Simulation summary

Crystal & Symmetry & System & Functional & Remark & Result \\
\hline
(11-20)-oriented rhombohedral CsGeCl3 surface & R3m & 3.9 Å thick film & PBEsol & - & theoretical VBM–CBM gap 3.40 eV \\
MoWS3Se & P3m1 & neutral W-on-Mo antisite (next to 6 S), 36-atom cell, from the pure elements & vdW-DF-cx & doubtful: it includes the strain energy of another functional's geometry & E_f 0.24 eV \\